Computed values

V6MnGa in P4/mmm was studied in r2SCAN, where its crystal density equals 6.78 g/cc, its decomposition energy (negative if stable) equals 90 meV/atom, its crystal binding energy relative to isolated atoms equals 4.37 eV/atom and its Fermi-level density of states equals 0.95 per eV per atom.

V₄BaO₉ in P2/c was studied in r2SCAN+U, where its crystal density equals 4.79 g/cc and its decomposition energy (negative if stable) equals 7 meV/atom.

Ga₂Fe₂Sb₂O₉ in Pbam was studied in r2SCAN+U, where its crystal density equals 5.35 g/cc and its decomposition energy (negative if stable) equals 18 meV/atom.

Within r2SCAN, Na₄TeO₅ in P1̄ is found to have a crystal density of 4.10 g/cc, a decomposition energy (negative if stable) of -80 meV/atom and a crystal binding energy relative to isolated atoms of 3.78 eV/atom.